Within DFT-PBE, Li₃Y₃Al₈ (Immm) is found to have a density of 3.04 g/cm³, an energy above competing phases of 69 meV/atom, a cohesive energy of 3.55 eV/atom and a states at Fermi level of 0.38 per eV per atom.
CaRe2O6 (Pmc21) was studied in DFT-r2SCAN, where its formation energy equals -2.09 eV/atom.
Ba2SnB2S6 (P-3) was studied in DFT-r2SCAN, where its volume equals 25.3 Å³/atom.
Within DFT-r2SCAN, CsMnAu₄ (P6̄m2) is found to have a density of 11.15 g/cm³, an energy above competing phases of 140 meV/atom, a cohesive energy of 3.11 eV/atom and a states at Fermi level of 0.31 per eV per atom.
KMoF₄ (C2/m) was studied in DFT-HSE06, where its calculated band gap equals 3.68 eV.
Within DFT-r2SCAN, SrAlTaO₅ (C2/c) is found to have a formation energy of -3.32 eV/atom.
Na₂LaBiO₄ (P2/c) was studied in DFT-r2SCAN, where its density equals 6.14 g/cm³, its energy above competing phases equals 57 meV/atom and its cohesive energy equals 4.62 eV/atom.
Within DFT-r2SCAN, TlNbO4 (C2/c) is found to have a density of 7.82 g/cm³, an energy above competing phases of 46 meV/atom and a cohesive energy of 5.31 eV/atom.